First-principles data

crystal  system  functional  remark  deformation energy of the substrate [eV]  deformation energy of the adsorbate [eV]  adsorbate-surface interaction energy E_int at the adsorbed geometry [eV]  nonlocal dispersion component of E_ads [eV]  zero-point energy change upon adsorption (ΔZPE) [eV]  highest adsorbate harmonic frequency [cm-1]
WCl5 adsorbed on amorphous HfO2 with 6.7 F per nm²  coverage 0.84 per nm², intact  r²SCAN+rVV10  one small patch, and a learned potential made the glass; the surface is metastable, as it has a lower form; a bond of the surface opens  5.03  1.96  -9.16  -0.70  0.04  390